First-principles data

cubic CuBC4N4 (P-43m), -0.8% biaxial strain in the (001) plane by GW (G₀W₀@r2SCAN) => calculated band gap 5.15 eV
orthorhombic BiNiSc2 (Amm2) by r2SCAN-L => calculated band gap 0.00 eV